Calculated properties

Within DFT-HSE06, InAl2As2Sb (space group Cm) is found to have a direction-averaged hole mass m_h (harmonic mean) of 0.188 m₀. ordered Cs0.5Rb0.5InCl3 (space group Cm) was studied in AM05 (remark: doubtful), where its direction-averaged hole mass m_h (harmonic mean) equals 1.983 m₀. TlGaCl6 (space group R-3) was studied in DFT-PBEsol, where its direction-averaged hole mass m_h (harmonic mean) equals 1.724 m₀, its Voigt–Reuss–Hill shear modulus equals 16.58 GPa, its VRH Young's modulus equals 41.54 GPa, its elastic constant C11 equals 43.93 GPa, its elastic constant C12 equals 12.00 GPa and its elastic constant C13 equals 21.37 GPa. ZrNbO4F (space group P2221) was studied in DFT-PBEsol, where its direction-averaged hole mass m_h (harmonic mean) equals 1.884 m₀, its Voigt–Reuss–Hill shear modulus equals 66.64 GPa, its VRH Young's modulus equals 174.2 GPa, its Poisson's ratio from the Hill-averaged bulk and shear moduli equals 0.307, its longitudinal sound velocity v_l (polycrystalline) equals 7.060 km/s and its v_t (polycrystal) equals 3.724 km/s. Within DFT-r2SCAN, Sc2Se3 (space group P21/m) is found to have a direction-averaged hole mass m_h (harmonic mean) of 0.511 m₀. Within DFT-PBEsol, ordered Zn0.2Cd0.8S0.2Se0.8 (space group Imm2) is found to have a direction-averaged hole mass m_h (harmonic mean) of 0.177 m₀, a Voigt–Reuss–Hill shear modulus of 17.57 GPa, a VRH Young's modulus of 47.72 GPa, a Poisson's ratio from the Hill-averaged bulk and shear moduli of 0.358 and a longitudinal sound velocity v_l (polycrystalline) of 3.811 km/s. TiSiC2 (space group P-4m2) was studied in DFT (LDA), where its direction-averaged hole mass m_h (harmonic mean) equals 1.155 m₀, its Voigt–Reuss–Hill shear modulus equals 58.23 GPa, its VRH Young's modulus equals 159.2 GPa, its elastic constant C11 equals 373.9 GPa and its elastic constant C12 equals 73.18 GPa. Within DFT-r2SCAN, ordered Zn0.75Cd0.25S0.25Se0.25Te0.5 (space group Cm) is found to have a direction-averaged hole mass m_h (harmonic mean) of 0.261 m₀, a frequency of the highest optical mode at Γ in the computed cell of 280.3 cm^-1 and a ΔE_mix vs. I-42m Cd4SSeTe2 and I-42m Zn4SSeTe2 of 6.716 meV per atom. Within DFT-r2SCAN, ordered Sc0.8Ga0.2N (space group I4/m) is found to have a direction-averaged hole mass m_h (harmonic mean) of 0.407 m₀. Within DFT-r2SCAN, Ba5Sb3P (space group Cmc21) is found to have a direction-averaged hole mass m_h (harmonic mean) of 0.579 m₀, a frequency of the highest optical mode at Γ in the computed cell of 251.3 cm^-1 and a ΔE_mix vs. Cmce Ba5P4 and Cmce Ba5Sb4 of 38.52 meV per atom. ordered Ga0.25Al0.75As0.5P0.25Sb0.25 (space group Cm) was studied in DFT-PBEsol, where its direction-averaged hole mass m_h (harmonic mean) equals 0.206 m₀, its Voigt–Reuss–Hill shear modulus equals 38.15 GPa, its VRH Young's modulus equals 96.60 GPa, its frequency of the highest optical mode at Γ in the computed cell equals 385.7 cm^-1, its ΔE_mix vs. R3m GaAl3P3Sb and R3m GaAl3As3Sb equals 2.528 meV per atom and its Poisson's ratio from the Hill-averaged bulk and shear moduli equals 0.266. Within MS0, HfZrN2O (space group I4mm) (remark: doubtful) is found to have a direction-averaged hole mass m_h (harmonic mean) of 0.594 m₀.